Calculated properties

Measurements on Y2O3 (cubic, Ia-3) find a mean surface energy of 1.66 J/m² (surface enthalpy).
Task: estimate the DFT-r2SCAN result for C-type Y<sub>2</sub>O<sub>3</sub>(111).
Answer: surface energy σ 1.07 J m-2

Task: estimate the r2SCAN+U result for calcium manganese fluoride (CaMn<sub>2</sub>F<sub>6</sub>) (P4<sub>2</sub>/mnm, no. 136).
Answer: cell volume per atom 14.0 Å³ per atom

Task: estimate the DFT-r2SCAN result for the (301) surface of Y2InGe2 (P4/mbm).
Answer: surface energy σ 0.94 J m-2

Q: What does DFT-r2SCAN give for Bi1 Ge1 La1(150) (Cmcm, no. 63)?
A: The surface energy σ is 0.76 J m-2.